First-principles data

crystal & space group & case & theory & remark & result \\
\hline
CaFeO$_{2}$Cl & C2/m & (100)-oriented surface, 18.7 Å slab & HSE06 & not the ground state & magnetic moment per atom 0.90 Bohr magnetons per atom \\
Ta2W3Mo4 & P-3m1 & - & PBEsol & doubtful & DOS near E$_{F}$ (about ±0.2 eV) 0.372 states/eV per atom \\
BaCa$_{3}$Pd & P6$_{3}$/mmc & (10$\bar{1}$0)-oriented surface, 7.0 Å slab & PET-MAD-S 1.6 (machine-learned potential) & - & surface energy σ 0.37 J m⁻² \\
ZrSnSe$_{4}$ & - & Zr-site Hf in a sheet, site fraction 1/4 & HSE12s & - & calculated widest gap in the density of states around E$_{F}$ 1.180 eV; calculated energy gap between occupied and unoccupied states 1.180 eV \\
Y$_{8}$ZnAl$_{2}$ & C2/m & - & r2SCAN & - & shortest interatomic contact 2.945 Å \\
AgHgSI & P2$_{1}$2$_{1}$2$_{1}$ & I-site Br, site fraction 1/8 & HISS+SOC & - & calculated widest gap in the density of states around E$_{F}$ 2.939 eV; calculated energy gap between occupied and unoccupied states 2.939 eV \\
MgSe$_{2}$ & C2/m & (010)-oriented surface, 8.9 Å slab & r2SCAN & - & electron affinity (EA) 4.69 eV \\
Ca$_{3}$CrN$_{3}$ & Cmcm & - & PBEsol & - & DOS near E$_{F}$ (about ±0.4 eV) 0.422 states/eV per atom; electron spin polarization in an energy window around E$_{F}$ 28.41 %; maximum spin magnetic moment on a single atom 0.509 μ_B \\
Ge$_{5}$S$_{2}$Se$_{2}$Te & Cm & (010)-oriented surface, 7.8 Å slab & PBEsol & - & electron affinity (EA) 4.10 eV \\
Ba$_{3}$Pd$_{7}$In$_{2}$ & C2/m & (100)-oriented surface, 4.7 Å slab & PET-MAD-S 1.6 (machine-learned potential) & - & surface energy σ 0.87 J m⁻² \\
BaPt$_{2}$Zn$_{2}$ & I4/mmm & (100)-oriented surface, 6.5 Å slab & PBEsol & doubtful & DOS near E$_{F}$ (about ±0.2 eV) 0.318 states/eV per atom \\
Ag$_{3}$AsS$_{4}$ & Pmn2$_{1}$ & - & HISS & - & calculated energy gap between occupied and unoccupied states 2.309 eV \\